Calculated properties

We ran transition-state theory on rev-vdW-DF2//r2SCAN+rVV10 on the reaction N-[C6H12BO2]* + HfCl4 → N-HfCl3* + [C6H12BO2]Cl at a full inhibitor layer of pinacolborane (bound by HBpin + H* → BC6H12O2* + H2; 1.7 per nm²) on amorphous Si₃N₄ with 4.3×10¹⁴ cm⁻² NH₂ and 4.3×10¹⁴ cm⁻² NH (1.16 nm² cell, gas at 10 Pa) (remark: not checked against measurements; an unconfirmed saddle; its edge-sharing tetrahedra may be unusually reactive; one patch of a glass that a learned potential made; the slab has a lower form; with estimated vibrations) and found that its log10 of the rate constant of the reaction from the adsorbed state in s⁻¹ (250 °C) is -3.4.
We ran r2SCAN+rVV10 on tricarbonyl(trimethylenemethane)ruthenium adsorbed on hydroxylated wurtzite ZnO(0001), with 5.6 bridging OH per nm² (1.08 nm² cell) (remark: a lower, reacted state exists; includes a rearrangement of the surface; the polar slab has an unscreened field) and found that its shortest distance from the molecule's H to the surface's Zn is 2.56 Å and its net Bader charge of the adsorbed molecule is -0.05 e.
When the reaction Ru(tmm)(CO)3 → Ru(tmm)(CO)2* + CO* (Ru(tmm)(CO)3 = tricarbonyl(trimethylenemethane)ruthenium) at a full inhibitor layer of octylphosphonic acid (bound by OctPO3H2 → PC8H18O3* + ½ H2; 5.0 per nm²), less one molecule per cell, on bare TiN(100) surface (1.78 nm² cell, gas at 10 Pa) is calculated with transition-state theory on rev-vdW-DF2//r2SCAN+rVV10 (remark: not checked against measurements; from a constrained structure, not a true saddle; its electronic state is in doubt; with estimated vibrations), the Arrhenius activation energy of the reaction from the adsorbed state (250 °C) is 3.64 eV and the log10 of the rate constant of the reaction from the adsorbed state in s⁻¹ (250 °C) is -23.8.
When the reaction WF6 → WF5* + F* at a full inhibitor layer of acetylacetone (enol) (bound by Hacac → C5H7O2* + ½ H2; 2.7 per nm²), less one molecule per cell, on bare W(110) (1.48 nm² cell, gas at 10 Pa) is calculated with transition-state theory on optB88-vdW//r2SCAN+rVV10 (remark: not checked against measurements; an unconfirmed saddle; with estimated vibrations), the log10 of the net rate per site in s⁻¹, ignoring competing reactions (250 °C) is 4.1, the log10 of the net rate per site in s⁻¹, ignoring competing reactions (400 °C) is 4.1 and the log10 of the net rate per site in s⁻¹, ignoring competing reactions (550 °C) is 4.0.
When the reaction O-H* + HfCl4 → O-HfCl3* + HCl at a full inhibitor layer of phenylphosphonic acid (bound by PhPO3H2 + OH* → PC6H6O3* + H2O; 3.4 per nm²), less one molecule per cell, on amorphous SiO2 with 4.1 OH per nm² (1.45 nm² cell, gas at 10 Pa) is calculated with transition-state theory on r2SCAN+rVV10 (remark: not checked against measurements; one patch of a glass that a learned potential made; the slab has a lower form; with estimated vibrations), the log10 of the prefactor of the reaction from the adsorbed state in s⁻¹ (250 °C) is 13.1 and the log10 of the rate constant of the reaction from the adsorbed state in s⁻¹ (250 °C) is -1.3.
When the reaction [C4H9S]* + Ru(EtCp)2 → EtCp* + [C4H9S]Ru(EtCp) (Ru(EtCp)2 = bis(ethylcyclopentadienyl)ruthenium) at a full inhibitor layer of butanethiol (bound by BuSH → C4H9S* + ½ H2; 5.0 per nm²) on Mo(110), with half a layer of O in threefold hollows (2×1) (1.82 nm² cell, gas at 10 Pa) is calculated with transition-state theory on rev-vdW-DF2//r2SCAN+rVV10 (remark: not checked against measurements; no saddle was found; the products lie above the transition state; with estimated vibrations), the log10 of the reaction probability per collision (250 °C) is -32.7.
We ran transition-state theory on r2SCAN+rVV10 on the reaction Ru(C6H6)(chd) → C12H13Ru* + H* (by C-H scission, on the surface's metal atoms; Ru(C6H6)(chd) = (benzene)(1,3-cyclohexadiene)ruthenium) on uncovered cubic TaN(100) in a distorted form (1.54 nm² cell, gas at 10 Pa) (remark: this method missed its lab check on sticking probabilities; a higher saddle may lie on the way; a lower path may exist; a structure isn't fully relaxed; the ideal slab's distortion is peculiar to this cell) and found that its log10 of the reverse rate constant in s⁻¹ (250 °C) is 7.0 and its log10 of the reaction probability per collision (250 °C) is 0.0.
When the reaction Ru(tmm)(CO)3 → Ru(tmm)(CO)2* + CO* (Ru(tmm)(CO)3 = tricarbonyl(trimethylenemethane)ruthenium) at a full inhibitor layer of 3-hexyne (bound by hexyne → C6H9* + ½ H2; 3.0 per nm²), less one molecule per cell, on bare Pt(111) (1.67 nm² cell, gas at 10 Pa) is calculated with transition-state theory on r2SCAN+rVV10 (remark: not checked against measurements; from a constrained structure, not a true saddle; the product can fall back, so it assumes a further step that takes 1 s; the top may be a constrained point on the way into the layer; with estimated vibrations), the log10 of the net rate per site in s⁻¹, ignoring competing reactions (150 °C) is 2.6, the log10 of the net rate per site in s⁻¹, ignoring competing reactions (250 °C) is 1.6 and the log10 of the net rate per site in s⁻¹, ignoring competing reactions (350 °C) is -0.4.
We ran rev-vdW-DF2//r2SCAN+rVV10 on the reaction Hf(MeCp)2Me(OMe) → C14H19HfO* + H* (by C-H scission; Hf(MeCp)2Me(OMe) = methoxo(methyl)bis(methylcyclopentadienyl)hafnium) on bare Ru(0001) (1.01 nm² cell) (remark: not checked against measurements; other bonds change too) and found that its reaction energy (from the separated reactants to the adsorbed products) is -2.58 eV.
When H2 adsorbed on a full inhibitor layer of 3-hexyne (bound by hexyne → C6H9* + H*; 2.6 per nm²) on bare C54-TiSi2(001) (1.57 nm² cell) is calculated with r2SCAN+rVV10 (remark: the slab has a lower form), the change in the cell's dipole moment on adsorption (positive if its positive end points outward) is -0.03 e Å, the change in work function on adsorption is 0.04 eV, the zero-point correction to the adsorption energy is 0.14 eV and the harmonic entropy of adsorption (250 °C, 1 bar) is -120 J/(mol K).
We ran rev-vdW-DF2//r2SCAN+rVV10 on MoCl5 adsorbed on a full inhibitor layer of trimethoxy(propyl)silane (bound by Si(nPr)(OMe)3 + H* → SiC5H13O2* + CH4O; 2.5 per nm²) on non-crystalline HfO₂ with 6.7 surface OH groups per square nanometer (1.19 nm² cell) (remark: not checked against measurements; one patch of a glass that a learned potential made) and found that its molecular adsorption energy (negative if bound) is -0.59 eV.
When the reaction RuCp2 → C10H9Ru* + H* (by C-H scission; RuCp2 = bis(cyclopentadienyl)ruthenium) on bare TiC(100) surface (1.21 nm² cell) is calculated with r2SCAN+rVV10, the Bader charge of the reacting H atom at the transition state is 0.21 e.